We ran rev-vdW-DF2 on the band of the Si-N stretch of NH2 bonded to Si (3 modes per cell) at the reacting site before the step N-H* + SiMe3(NMe2) → N-SiMe3* + HNMe2 on Si(100)-(2×1), with one NH2 and one H on each dimer, and every NH2 on the same side of the row (1.2 nm² cell) and found that its mean bond distance of the stretching bonds is 1.758 Å.
When the band of the C-H stretch of CH bonded to two C and W (the 2nd highest in wavenumber of 3 such; one mode per cell) at the reacting site after the step aniline → NHPh* + H* (aniline dissociates at a bond to H) on clean (110) surface of tungsten (1.1 nm² cell) is calculated with GGA-PBEsol (remark: the product may have lower forms), the mean bond distance of the stretching bonds is 1.097 Å.